Simulation summary

ZrRuPt2 in P4/mmm was studied in DFT-r2SCAN, where its L* value equals 79, its CIELAB a* (+ red, − green) equals -5, its CIELAB b* equals -3 and its chroma (C*_ab) equals 6.

Within DFT-r2SCAN, Mg2Ag6Ga in #136 is found to have a L* value of 87, a CIELAB a* (+ red, − green) of 2, a CIELAB b* of 2 and a chroma (C*_ab) of 3.

Within DFT-r2SCAN, YScZn3 in #12 is found to have a L* value of 82, a CIELAB a* (+ red, − green) of 0.00, a CIELAB b* of 5 and a chroma (C*_ab) of 5.

Within DFT-r2SCAN, SrPd2Au4 in I4/mmm is found to have a L* value of 78, a CIELAB a* (+ red, − green) of 4, a CIELAB b* of 4 and a chroma (C*_ab) of 6.

CaRuO3 in #167 was studied in DFT-r2SCAN, where its L* value equals 54, its CIELAB a* (+ red, − green) equals -2, its CIELAB b* equals -7 and its chroma (C*_ab) equals 7.

Within DFT-r2SCAN, La3Cu2Al4 in C2/m is found to have a L* value of 80, a CIELAB a* (+ red, − green) of 1, a CIELAB b* of 0.00 and a chroma (C*_ab) of 1.

Within DFT-r2SCAN, AcNi3Cu2 in P6/mmm is found to have a L* value of 80, a CIELAB a* (+ red, − green) of -2, a CIELAB b* of 4 and a chroma (C*_ab) of 4.

Within DFT-r2SCAN, Ni6Ge2Si in #189 is found to have a L* value of 80, a CIELAB a* (+ red, − green) of 0.00, a CIELAB b* of 6 and a chroma (C*_ab) of 6.

Within DFT-r2SCAN, Y3Se2S in #71 is found to have a L* value of 83, a CIELAB a* (+ red, − green) of -2, a CIELAB b* of 37 and a chroma (C*_ab) of 37.

Within DFT-r2SCAN, Ti2MnNiRh2Al2 in P-4m2 is found to have a L* value of 78, a CIELAB a* (+ red, − green) of 0.00, a CIELAB b* of -1 and a chroma (C*_ab) of 1.

Sc3MgIn4 in #139 was studied in DFT-r2SCAN, where its L* value equals 77, its CIELAB a* (+ red, − green) equals 1, its CIELAB b* equals -1 and its chroma (C*_ab) equals 1.

Ca2NiPt3As4 in #115 was studied in DFT-r2SCAN, where its L* value equals 74, its CIELAB a* (+ red, − green) equals 9, its CIELAB b* equals 14 and its chroma (C*_ab) equals 16.